{"compound": "Ga2Al5N7", "space_group": "C2/m, no. 12", "method": "DFT-HSE06", "lattice parameter a [Å]": 9.135, "b lattice parameter [Å]": 4.083, "unit cell dimension c [Å]": 6.464, "ρ_calc [g/cm3]": 5.183, "mean NN distance [Å]": 2.019, "conventional-cell β [°]": 98.10}
{"compound": "K2IrF6 (potassium hexafluoroiridate(IV))", "space_group": "P-3m1, no. 164", "method": "DFT-r2SCAN", "lattice parameter a [Å]": 5.767, "unit cell dimension c [Å]": 4.585, "lab value": "a = 5.8, c = 4.63 Å (hexagonal, X-ray powder diffraction)"}